Within HSE06, the (11-20) surface of InGa3N2Sb2 (R3m) (3.8 Å film) (remark: doubtful: it includes the strain energy of another functional's geometry) is found to have a surface energy of 0.0 J/m2.
Within r²SCAN-L, the point defect Bi_{Pd} (4-fold site) in trigonal Pd2Si (P31m) (sublattice concentration 1/18) is found to have a DOS near EF (about ±0.4 eV) of 0.277 states/eV per atom.
Within HSE06, monoclinic TlAsP2Se6 (P21) is found to have a volume per atom of 29 Å³ per atom.
Within N12-SX, monoclinic Mg4SnGeO8 (Cm) is found to have a theoretical band gap Eg of 5.0 eV.
tetragonal FeRhNi2 (P4/mmm) was studied in PBEsol, where its single-crystal elastic constant C13 equals 178.5 GPa, its single-crystal elastic constant C33 equals 330.3 GPa, its single-crystal elastic constant C44 equals 153.8 GPa, its highest spin magnetic moment among all atomic sites equals 2.910 μB and its VRH Poisson's ratio equals 0.294.
an orthorhombic Ga2NP(110) slab (Pmc21) (d_slab = 12.1 Å) was studied in HISS (remark: doubtful: it includes the strain energy of another functional's geometry), where its surface energy equals 0.8 J/m2.
Within r²SCAN+rVV10, cubic PdRh2Se4 (Fd-3m) is found to have a formation energy of -0.5 eV/atom.
Experiment gives Cu2Te (hexagonal, P6/mmm) a formation enthalpy of -41.8 kJ/mol, or -0.144 eV/atom (298 K). Within r²SCAN+D3(BJ), orthorhombic Cu2Te (Cmcm) is found to have a formation energy of 0.0 eV/atom.
a tetragonal YFe4Ge2(100) slab (P42/mnm) (d_slab = 10.7 Å) was studied in r2SCAN, where its total magnetic moment per atom equals 1.2 Bohr magnetons per atom.
tetragonal MnFeAl2 (I-4m2) was studied in PBEsol+DMFT, where its largest paramagnetic-state d-shell local moment at long times equals 2.486 μB and its max. d-shell μ_inst equals 2.909 μB.
Within rMS-RPBEl, the point defect Pb_{As} (3-fold site) in rhombohedral As3Se2 (R-3m) (sublattice concentration 1/21) (remark: doubtful: it includes the strain energy of another functional's geometry) is found to have a substitutional energy of -0.6 eV.
The neutral point defect v_{Ru} in cubic TaRuCoZn (F-43m) (32-site supercell) was studied in PBEsol, where its DOS near EF (about ±0.4 eV) equals 0.373 states/eV per atom.